Simulation summary

When FeNi3 [P4/mmm, no. 123] is calculated with DFT-PBEsol, the magnetization M is 1.11 μB/atom. Measurements on Fe0.25Ni0.75 (Pm-3m) find a saturation moment per atom of 1.22 μB (single crystal, 300 K, atomically ordered, volume magnetization).